Simulation summary

Formula	Symmetry	System	Method	Remark	Result
a-ZrO2/a-Al2O3 stack	-	Zr atom (bonded to 5 O at 1.98 to 2.14 Å; 2.2 Å from the defect's centre; 1.0 Å into the amorphous ZrO2 from the interface) at an O vacancy (charge +2; 0.1 Å into the amorphous Al2O3 from the interface) in a stack	HSE06 ΔSCF	atoms' shifts narrowly missed their lab check; one small model of the interface; includes a wider rearrangement of the stack; atoms move off their sites; the defect has rebonded away from its first site	defect-induced shift in the Zr 3d binding energy of the same atom 0.55 eV
zircon-type ZrSiO4	-	complex of phosphorus on the silicon site and a vacancy on the zirconium sublattice, charge -1, atom: Zr with 7 O at 2.08 to 2.22 Å, 3.5 Å from the defect	PBEsol ΔSCF on r²SCAN geometries	such values missed their lab check, which had only other elements	Zr 3d core-level binding energy shift from the defect-free crystal -0.06 eV
monoclinic ZrO2	P21/c	Sc on Zr's site next to a vacancy of O, charge +1, on the O site with 3 Zr at 2.05 to 2.16 Å, atom: Zr with 6 O at 2.03 to 2.16 Å, 2.3 Å from the defect	PBEsol ΔSCF on r²SCAN geometries	such values missed their lab check, which had only other elements	Zr 3d core-level binding energy shift from the defect-free crystal 0.32 eV
o-phase Hf0.5Zr0.5O2(100) on an amorphous SiO2 layer	-	Zr atom (bonded to 6 O at 1.97 to 2.48 Å; 2.2 Å from the defect's centre; 1.5 Å into the orthorhombic Hf0.5Zr0.5O2 from the interface) at an O vacancy with added 2 H (charge +4; 0.7 Å into the amorphous SiO2 from the interface) in a stack	r²SCAN ΔSCF on HSE06 geometries	atoms' shifts narrowly missed their lab check; one small model of the interface; the alloy is an ordered stand-in; the passivant doesn't stay bonded at the defect; a final state kept from drawing electrons into an empty level	defect-induced shift in the Zr 3d binding energy of the same atom 1.83 eV